Crystal & Symmetry & Case & Theory & Surface energy [J/m2] \\
\hline
Sr₃Rh₄Sn₄ (611) surface & I4̄3m & - & r²SCAN & 1.11 \\
cadmium metaniobate (110) surface & Pbcn & - & r2SCAN+rVV10 & 1.17 \\
Ba₂SiSe₄ (010) surface & P2₁/m & - & r2SCAN+rVV10 & 0.45 \\
Cs6K7 & P63/mmc & (20-23) surface & r2SCAN+rVV10 & 0.12 \\